First-principles data

InBiO4 (Cmmm), point defect N_O (next to 2 Bi and 1 In), sublattice concentration 1/16 | DFT (LDA) | net μ_spin per cell 0.991 Bohr magnetons | maximum spin magnetic moment on a single atom 1.014 Bohr magnetons
BaAl2S4 (I422), (100) surface, 15.3 Å film | HSEsol+SOC | CBM depth below vacuum 2.5 eV
MgNb2Ir2 (P4/mbm), (100) slab, 3.8 Å slab | r2SCAN+SOC | electron work function 4.2 eV
LaCoAl (Pbcm), point defect Rh_Co, sublattice concentration 1/8 | DFT-HSE06 (remark: doubtful: it relaxed to a cell whose proportions differ from the given one's by over 8%) | ΔE_sub -2.3 eV
Sn3S4Se2 (C2/m), sheet, 1 layer | r2SCAN+D3(BJ) | ionization potential 6.5 eV
GeTiTe3 (R-3), two-dimensional crystal, 1 monolayer | rMS-RPBEl | density of states within about 0.2 eV of the Fermi energy 0.634 states/eV per atom | maximum spin magnetic moment on a single atom 0.539 Bohr magnetons
bismuth indate (Pnma), point defect Ge_Bi, sublattice concentration 1/8 | r2SCAN+D3(BJ)-ATM | calculated largest gap near EF 1.270 eV | calculated gap between the highest occupied and lowest unoccupied levels 1.270 eV
MgMnBi2S4Cl2 (C2/m), neutral S vacancy (4-fold site), 30-atom cell | DFT-PBEsol (remark: not the ground state) | net μ_spin per cell 15 Bohr magnetons | maximum spin magnetic moment on a single atom 4.179 Bohr magnetons
CoCu7 (P21/m), (010) slab, 3.7 Å slab | DFT-PBEsol | density of states within about 0.2 eV of the Fermi energy 0.552 states/eV per atom
YScPd (Pnma), point defect Co_Pd, sublattice concentration 1/8 | DFT-HSE06 | density of states within about 0.4 eV of the Fermi energy 0.837 states/eV per atom
BaPb2Br3I3 (P-6) | DFT-HSE06 | volume 34 Å^3/atom
Pd3Ag4 (Immm), (100) slab, 4.2 Å slab | DFT-HSE06 (remark: doubtful) | electron work function 4.4 eV
Al4Sb3P (P-43m), Si substituting for Sb, 1 in 24 | DFT-r2SCAN | length of lattice vector a 5.983 Å | average nearest-neighbor distance at the 4-coordinate dopant site 2.450 Å | volume change per atom -0.751 %
Li4CuNCl2 (Immm) | r2SCAN+D3(BJ) | volume 15 Å^3/atom
ordered HgSe0.5Te0.5 (Pmn21), (110) slab, 8.0 Å slab | optB88-vdW (remark: doubtful: it includes the strain energy of another functional's geometry) | surface energy σ 0.5 J m⁻²
CaPtP (P-6m2), Ag substituting for Pt, 25% Ag | DFT-r2SCAN | density of states within about 0.4 eV of the Fermi energy 0.310 states/eV per atom
Hf5Ru4Co (P4/mmm), (101) surface, 9.4 Å film | DFT-r2SCAN | surface energy σ 2.8 J m⁻²
ordered MoSe0.5Te1.5 (Pm), two-dimensional crystal, 1 monolayer | HSE06+D3(BJ) (remark: doubtful) | electron work function 4.5 eV
Ni2Mo3O8 (P63mc), Li substituting for Ni (6-fold site), 1 in 4 | DFT-PBEsol (remark: doubtful: the cells may differ in a second way, such as a distortion that only some of them made, so their differences needn't come from the stated change) | length of lattice vector a 5.716 Å | unit-cell parameter c 10.27 Å | average nearest-neighbor distance at the 6-coordinate dopant site 2.227 Å | volume change per atom 5.213 %
Pd5Te (Cmmm) | HISS | density of states within about 0.4 eV of the Fermi energy 0.417 states/eV per atom
tellurium trioxide, point defect N_O in a sheet, sublattice concentration 1/24 | HLE17 (remark: doubtful) | ionization potential 10.7 eV
MgVRu2 (P4/mmm) | optB88-vdW (remark: doubtful: it includes the strain energy of another functional's geometry) | ΔHf -0.3 eV per atom
Ba2Bi (I4/mmm), neutral Ba vacancy (8-fold site), 30-atom cell, Bi-rich | DFT-HSE06 (remark: doubtful: it includes the strain energy of another functional's geometry) | energy of formation -1.3 eV
CsFeGaF6 (P312), (11-20) slab, 10.8 Å slab | DFT-HSE06 | surface energy σ 0.3 J m⁻²